Computed values

* ScBr2Cl [P1]: r2SCAN+D3(BJ) ΔHf -2.29 eV per atom
* MgPd2Sn [Fm-3m]: PET-OMat-S (machine-learned potential) ΔHf -0.67 eV per atom